DFT results

P-for-Si substitution at a Si dangling bond whose Si is back-bonded to two C and one N, near the nitrided SiO2/4H-SiC(11-20) interface, 0.7 Å into the 4H-SiC from interface 2 by TASK (remark: one site in one model; shallow levels aren't counted) -> lowest-formation-energy charge state with the Fermi level at the valence band edge of 4H-SiC 1 e, stable charge q for a Fermi energy at the 4H-SiC conduction-band edge 0.00 e